First-principles data

According to r2SCAN meta-GGA, Ba2SrRuO6 (I4/m) (-1% biaxial strain in the (001) plane) (remark: not the ground state) has a calculated band gap of 0.00 eV. According to HSE06 hybrid DFT, Co4 Hf1 Nb1 Si4 (Cmmm, orthorhombic) (+1.6% [100] uniaxial strain) has a calculated band gap of 0.00 eV.